Simulation summary

| Compound | Symmetry | Case | Functional | Volume [Å³/atom] |
|---|---|---|---|---|
| orthorhombic ZrHf3O8 | Amm2 | -0.8% strain applied along the [100] axis | optB88-vdW | 11.0 |
| rhombohedral NiCo3Si8 | R-3m | - | GGA-PBE | 12.9 |
| orthorhombic NiRuGe2 | Pmn21 | -1% (010) biaxial strain | PET-OMat-S+D3(BJ) (machine-learned potential) | 13.9 |
| Mo2Ru2CP3 | P3m1 | +0.75% biaxial strain in the (0001) plane | PET-MAD-S 1.6 (machine-learned potential) | 13.2 |